compound & space group & method & V/N [Å^3/atom] \\
\hline
Zr$_{8}$B$_{6}$N$_{4}$Te & P$\bar{6}$m2 & r2SCAN meta-GGA & 12.2 \\
RbY$_{2}$AsS$_{2}$ & P$\bar{3}$m1 & r2SCAN meta-GGA & 26.6 \\